First-principles data

The (001) surface of Ca8Mg2Rh [C2/m] (13.4 Å film) was studied in LDA, where its density of states within about 0.2 eV of the Fermi energy equals 0.887 states/eV per atom.